Simulation summary

compound  symmetry  case  method  result
Au2IrWSe6  P63/mcm  -  r2SCAN+rVV10  formation energy -0.02 eV/atom
SnCs2I4Cl2  C2/m  -  DFT-r2SCAN  volume per atom 42.3 Å³ per atom
CsMn2SbBr2  Pnma  -  DFT-r2SCAN  theoretical band gap Eg 1.84 eV
WCoBO6  C2  -  r2SCAN+U  volume per atom 10.4 Å³ per atom
Sn2Ga2O3  P-1  -  r2SCAN+rVV10  mass density 6.60 g/cc; energy relative to the most stable decomposition products 58 meV/atom; cohesive energy 4.55 eV/atom; density of states at the Fermi energy 0.14 per eV per atom
CdK3CsAsP  R3m  -  DFT-HSE06  theoretical minimum vertical gap between the valence and conduction bands 1.39 eV; theoretical electronic band gap Eg with SOC included 1.25 eV
SiOF2  Pnma  -  r2SCAN+rVV10  net magnetization 0.00 μB/atom
Ga2Ge7  P-3m1  -  DFT-r2SCAN  formation energy 0.02 eV/atom
Ba4FeNbO8  P21/c  (101) surface  r2SCAN+U  surface energy γ 0.69 J m-2
(0001)-oriented LaLi6As3 surface  R-3m  -  DFT-r2SCAN  surface energy γ 0.58 J m-2
ZnIrRh2MgY  P3m1  -  DFT-r2SCAN  net magnetization 0.00 μB/atom
CaB2H8  Pmna  -  DFT-r2SCAN  volume per atom 8.0 Å³ per atom